Task: estimate the r2SCAN+rVV10 result for Im-3m Ta(110) on P-31m Li2ZrF6(10-10) (remark: this method failed a lab check: work of separation).
Answer: ideal work of separation (W_sep) 0.40 J m⁻²